Computed values

RuCoNi (I4mm) by PBEsol → vL (polycrystal) 6.518 km s⁻¹, transverse elastic wave velocity in the polycrystal 3.660 km s⁻¹, Debye temperature ΘD from the average sound velocity 539.4 K